Computed values

According to B2GP-PLYP-D3(BJ)//ωB97X-D3(BJ), the gas-phase ion-pair formation e⁻ + Cu(dmap)2 → Cu(dmap)⁻ + dmap⁺ (rearranged) + e⁻ (dmap: 1-dimethylamino-2-propoxo) (remark: not checked against measurements) has a thermodynamic threshold energy at 0 K of 7.62 eV.

At the ωB97M-V//ωB97X-D3(BJ) level, the gas-phase dissociative ionization e⁻ + PdH(acac) → Pd(acac) + H⁺ + 2 e⁻ (acac: acetylacetonato) (remark: not checked against measurements) shows a thermodynamic threshold energy at 0 K of 15.62 eV.

At the r2SCAN-D4//ωB97X-D3(BJ) level, the gas-phase dissociative ionization e⁻ + Hf(NHMe)(OMe)3 → Hf(NHMe)(OMe)2 + OCH3⁺ (rearranged) + 2 e⁻ (remark: not checked against measurements) shows a thermodynamic threshold energy at 0 K of 12.29 eV.

According to B2GP-PLYP-D3(BJ)//ωB97X-D3(BJ), the Br⁺ + Si + 2e⁻ channel in the electron ionization of gas-phase SiBr (remark: not checked against measurements) has a thermodynamic threshold energy at 0 K of 15.38 eV.